First-principles data

Within DFT-r2SCAN, K$_5$TlMo$_4$O$_{16}$ (space group No. 10) is found to have an electrons per atom (filled shells, K 3p) of 6.0, a band centre from the valence band top (filled shells, K 3p) of -10.86 eV, an electrons per atom (filled shells, Tl 6s) of 0.7, a band centre from the valence band top (filled shells, Tl 6s) of -5.37 eV, an electrons per atom (filled shells, Tl 6p) of 0.7 and a band centre from the valence band top (filled shells, Tl 6p) of -3.39 eV.
V$_{12}$Pt$_3$Si (space group No. 47) was studied in DFT-r2SCAN, where its electrons per atom (filled shells, V 3d) equals 4.0, its band centre from the Fermi level (filled shells, V 3d) equals -1.86 eV, its electrons per atom (filled shells, Pt 5d) equals 8.7, its band centre from the Fermi level (filled shells, Pt 5d) equals -5.01 eV, its electrons per atom (filled shells, Si 3p) equals 3.2 and its band centre from the Fermi level (filled shells, Si 3p) equals -3.84 eV.
Within r²SCAN+rVV10, Na$_2$PuZr$_2$Te$_6$ (space group No. 12) is found to have an electrons per atom (filled shells, Pu 6d) of 2.2, an electrons per atom (filled shells, Pu 5f) of 5.5, a band centre from the Fermi level (filled shells, Pu 5f) of -0.92 eV, an electrons per atom (filled shells, Zr 4d) of 2.8, a band centre from the Fermi level (filled shells, Zr 4d) of -3.18 eV and an electrons per atom (filled shells, Te 5s) of 1.7.
PdAuSb (space group No. 107) was studied in DFT-r2SCAN, where its electrons per atom (filled shells, Pd 4d) equals 9.4, its band centre from the Fermi level (filled shells, Pd 4d) equals -2.91 eV, its electrons per atom (filled shells, Au 5d) equals 9.7, its band centre from the Fermi level (filled shells, Au 5d) equals -4.74 eV, its electrons per atom (filled shells, Sb 5s) equals 1.8 and its band centre from the Fermi level (filled shells, Sb 5s) equals -9.41 eV.
Within DFT-r2SCAN, GdFeC$_2$ (space group No. 38) is found to have an electrons per atom (filled shells, C 2p) of 3.3 and a band centre from the Fermi level (filled shells, C 2p) of -5.00 eV.
CePd2Sn2 (space group No. 11) was studied in DFT-r2SCAN, where its electrons per atom (filled shells, Sn 5s) equals 1.4, its band centre from the Fermi level (filled shells, Sn 5s) equals -7.72 eV, its electrons per atom (filled shells, Sn 5p) equals 2.7 and its band centre from the Fermi level (filled shells, Sn 5p) equals -2.91 eV.
Within DFT-r2SCAN, Y$_{12}$Pd$_5$In (space group No. 71) is found to have an electrons per atom (filled shells, In 5p) of 2.7 and a band centre from the Fermi level (filled shells, In 5p) of -1.63 eV.
Y$_3$Au$_2$Sn$_4$ (space group No. 12) was studied in DFT-r2SCAN, where its electrons per atom (filled shells, Sn 5p) equals 3.0 and its band centre from the Fermi level (filled shells, Sn 5p) equals -3.01 eV.
Within DFT-r2SCAN, Y2RhCu (space group P21/m) is found to have an electrons per atom (filled shells, Y 4d) of 2.0, a band centre from the Fermi level (filled shells, Y 4d) of -2.11 eV, an electrons per atom (filled shells, Rh 4d) of 8.5, a band centre from the Fermi level (filled shells, Rh 4d) of -2.41 eV, an electrons per atom (filled shells, Cu 3d) of 9.7 and a band centre from the Fermi level (filled shells, Cu 3d) of -3.31 eV.
Within DFT-r2SCAN, Y$_2$Ir$_2$Si (space group No. 15) is found to have an electrons per atom (filled shells, Y 4d) of 2.0, a band centre from the Fermi level (filled shells, Y 4d) of -2.82 eV, an electrons per atom (filled shells, Ir 5d) of 8.1, a band centre from the Fermi level (filled shells, Ir 5d) of -3.05 eV, an electrons per atom (filled shells, Si 3p) of 2.9 and a band centre from the Fermi level (filled shells, Si 3p) of -3.92 eV.
Ag2AuF3 (space group C2/m) was studied in DFT-r2SCAN, where its electrons per atom (filled shells, Ag 4d) equals 9.7, its band centre from the Fermi level (filled shells, Ag 4d) equals -2.34 eV, its electrons per atom (filled shells, Au 5d) equals 9.7, its band centre from the Fermi level (filled shells, Au 5d) equals -2.68 eV, its electrons per atom (filled shells, F 2p) equals 5.7 and its band centre from the Fermi level (filled shells, F 2p) equals -3.84 eV.
Within r²SCAN+rVV10, C$_{10}$H$_{10}$FeN$_4$O$_{10}$ (space group No. 2) is found to have an electrons per atom (filled shells, N 2p) of 3.0, a band centre from the valence band top (filled shells, N 2p) of -6.80 eV, an electrons per atom (filled shells, H 1s) of 0.3 and a band centre from the valence band top (filled shells, H 1s) of -9.32 eV.